Calculated properties

crystal	space group	system	theory	result
ZrCuAuIn	F-43m	197Au Mössbauer spectrum	r²SCAN	electric quadrupole splitting at the gold nucleus 0.00 mm/s
LaCuAuIn	F-43m	197Au Mössbauer spectrum	r²SCAN	electric quadrupole splitting at the gold nucleus 0.00 mm/s
Mn2Sn	Pnma	119Sn Mössbauer spectrum	r²SCAN	electric quadrupole splitting at the tin nucleus -0.73 mm/s; Sn-site V<sub>zz</sub> 8.77 ×10²¹ V/m²; quadrupole asymmetry parameter for tin 0.01
tetragonal CdCeSn<sub>2</sub>	P4/mmm, #123	119Sn Mössbauer spectroscopy	r²SCAN	electric quadrupole splitting at the tin nucleus -1.82 mm/s; Sn-site V<sub>zz</sub> 21.5 ×10²¹ V/m²
cubic AuCa<sub>6</sub>Sr<sub>2</sub>	Fm-3m, #225	197Au Mössbauer spectroscopy	r²SCAN	electric quadrupole splitting at the gold nucleus 0.00 mm/s
Ni5AuSe8	F-43m	197Au Mössbauer spectrum	r²SCAN	electric quadrupole splitting at the gold nucleus 0.00 mm/s
cubic AuLa<sub>2</sub>Zn	Fm-3m, #225	197Au Mössbauer spectroscopy	r²SCAN	electric quadrupole splitting at the gold nucleus 0.00 mm/s
cubic AuS<sub>8</sub>Ti<sub>4</sub>	F-43m, #216	197Au Mössbauer spectroscopy	r²SCAN	electric quadrupole splitting at the gold nucleus 0.00 mm/s
cubic AuLi<sub>2</sub>Sn	F-43m, #216	197Au Mössbauer spectroscopy	r²SCAN	electric quadrupole splitting at the gold nucleus 0.00 mm/s
cubic AuCuGaMg	F-43m, #216	197Au Mössbauer spectroscopy	r²SCAN	electric quadrupole splitting at the gold nucleus 0.00 mm/s
AuZn7	Fm-3m	197Au Mössbauer spectrum	r²SCAN	electric quadrupole splitting at the gold nucleus 0.00 mm/s
cubic AuMnSb	F-43m, #216	197Au Mössbauer spectroscopy	r²SCAN	electric quadrupole splitting at the gold nucleus 0.00 mm/s